DFT results

crystal	space group	method	remark	result
Ti6ON	P-31c	r2SCAN	-	elastic constant (C11) 294 GPa; elastic constant (C12) 100 GPa; elastic constant (C13) 88.4 GPa; elastic constant (C33) 344 GPa; elastic constant (C44) 103 GPa; elastic constant (C15) -18.4 GPa
tetragonal MgZr	P4/nmm	r2SCAN	-	elastic constant (C11) 135 GPa; elastic constant (C12) 12.4 GPa; elastic constant (C13) 39.4 GPa; elastic constant (C33) 75.5 GPa; elastic constant (C44) 52.7 GPa; elastic constant (C66) 6.8 GPa
triclinic C₃₄H₁₈O₂₀Sr₅	P1̄	r2SCAN+rVV10	-	elastic constant (C44) 10.4 GPa; elastic constant (C55) 10.1 GPa; elastic constant (C66) 14.2 GPa; elastic constant (C14) 2.4 GPa; elastic constant (C15) 2.4 GPa; elastic constant (C16) 2.7 GPa
monoclinic sodium tetrafluoroferrate (NaFeF₄)	P2₁/c	r2SCAN+U	elastically unstable	elastic constant (C46) -2.7 GPa
tetragonal ordered PdIn₀.₅Al₀.₅	P4/mmm	r2SCAN	-	elastic constant (C11) 193 GPa; elastic constant (C12) 127 GPa; elastic constant (C13) 122 GPa; elastic constant (C33) 184 GPa; elastic constant (C44) 60.0 GPa; elastic constant (C66) 59.2 GPa
hexagonal ordered W₀.₂₅Mo₀.₇₅Se₀.₅S₁.₅	P6̄m2	r2SCAN+rVV10	-	elastic constant (C11) 226 GPa; elastic constant (C12) 56.2 GPa; elastic constant (C13) 10.6 GPa; elastic constant (C33) 48.9 GPa; elastic constant (C44) 15.6 GPa
triclinic BaLaCoNbO₆	P1	r2SCAN+U	-	elastic constant (C24) 10.1 GPa; elastic constant (C25) -2.0 GPa; elastic constant (C26) 2.2 GPa; elastic constant (C34) 10.6 GPa; elastic constant (C35) -1.0 GPa; elastic constant (C36) -2.9 GPa
monoclinic SnTe₅	P2/m	r2SCAN+rVV10	-	elastic constant (C46) -12.5 GPa
La2PdPtSn4	Pm	r2SCAN	-	elastic constant (C44) 41.9 GPa; elastic constant (C55) 34.8 GPa; elastic constant (C66) 37.0 GPa; elastic constant (C15) -4.7 GPa; elastic constant (C25) 3.8 GPa; elastic constant (C35) -7.0 GPa
tetragonal La₂CoPt₃As₄	P4̄m2	r2SCAN	-	elastic constant (C11) 183 GPa; elastic constant (C12) 85.1 GPa; elastic constant (C13) 105 GPa; elastic constant (C33) 196 GPa; elastic constant (C44) 59.4 GPa; elastic constant (C66) 43.8 GPa
Ca2MnWO6	P21/c	r2SCAN+U	-	elastic constant (C44) 88.1 GPa; elastic constant (C55) 71.5 GPa; elastic constant (C66) 59.3 GPa; elastic constant (C15) 2.5 GPa; elastic constant (C25) -4.9 GPa; elastic constant (C35) 10.2 GPa
orthorhombic Ba₂YInTe₅	Cmc2₁	r2SCAN+rVV10	-	elastic constant (C44) 14.5 GPa; elastic constant (C55) 29.4 GPa; elastic constant (C66) 19.3 GPa
Gd2B4O9	P-1	r2SCAN	-	elastic constant (C44) 96.6 GPa; elastic constant (C55) 83.8 GPa; elastic constant (C66) 91.2 GPa; elastic constant (C14) -26.2 GPa; elastic constant (C15) -21.2 GPa; elastic constant (C16) 11.8 GPa
monoclinic SrIn₂F₆	C2/c	r2SCAN	elastically unstable	elastic constant (C44) -3.9 GPa; elastic constant (C55) 21.4 GPa; elastic constant (C66) 14.0 GPa; elastic constant (C15) 8.5 GPa; elastic constant (C25) -7.1 GPa; elastic constant (C35) 7.3 GPa
La3Fe2P2N3	I4/mmm	r2SCAN	-	elastic constant (C11) 273 GPa; elastic constant (C12) 103 GPa; elastic constant (C13) 85.5 GPa; elastic constant (C33) 320 GPa; elastic constant (C44) 88.1 GPa; elastic constant (C66) 108 GPa
orthorhombic Tb₂Ni₂Al	Immm	r2SCAN	-	elastic constant (C11) 160 GPa; elastic constant (C12) 65.5 GPa; elastic constant (C13) 82.7 GPa; elastic constant (C22) 162 GPa; elastic constant (C23) 57.7 GPa; elastic constant (C33) 138 GPa
hexagonal Hf₃CrAl₃Ge₂	P6̄2m	r2SCAN	-	elastic constant (C11) 204 GPa; elastic constant (C12) 77.2 GPa; elastic constant (C13) 103 GPa; elastic constant (C33) 211 GPa; elastic constant (C44) 94.6 GPa
SrMn2F6	P-31m	r2SCAN+U	-	elastic constant (C11) 104 GPa; elastic constant (C12) 60.9 GPa; elastic constant (C13) 55.0 GPa; elastic constant (C33) 68.3 GPa; elastic constant (C44) 35.5 GPa; elastic constant (C15) 8.9 GPa
orthorhombic ScMn₆Ga₆	Imm2	r2SCAN	-	elastic constant (C11) 222 GPa; elastic constant (C12) 41.6 GPa; elastic constant (C13) 38.0 GPa; elastic constant (C22) 168 GPa; elastic constant (C23) 39.1 GPa; elastic constant (C33) 150 GPa
triclinic gadolinium pyrogermanate (Gd₂Ge₂O₇)	P1	r2SCAN	-	elastic constant (C44) 49.6 GPa; elastic constant (C55) 32.2 GPa; elastic constant (C66) 40.2 GPa; elastic constant (C14) 3.1 GPa; elastic constant (C15) -5.7 GPa; elastic constant (C16) 16.5 GPa
orthorhombic NaPd₃Ge₂	Imma	r2SCAN	-	elastic constant (C11) 228 GPa; elastic constant (C12) 84.2 GPa; elastic constant (C13) 90.3 GPa; elastic constant (C22) 127 GPa; elastic constant (C23) 68.7 GPa; elastic constant (C33) 129 GPa
monoclinic Y₄SbAs₂Te	P2/m	r2SCAN+rVV10	-	elastic constant (C11) 138 GPa; elastic constant (C12) 36.5 GPa; elastic constant (C13) 51.6 GPa; elastic constant (C22) 138 GPa; elastic constant (C23) 52.2 GPa; elastic constant (C33) 124 GPa
V2RhPd3	Pmm2	r2SCAN	-	elastic constant (C44) 119 GPa; elastic constant (C55) 45.4 GPa; elastic constant (C66) 117 GPa
triclinic CuC₆O₆S₂F₄·6H₂O	P1̄	r2SCAN+rVV10	-	elastic constant (C11) 36.8 GPa; elastic constant (C12) 18.0 GPa; elastic constant (C13) 18.2 GPa; elastic constant (C22) 45.9 GPa; elastic constant (C23) 18.1 GPa; elastic constant (C33) 28.3 GPa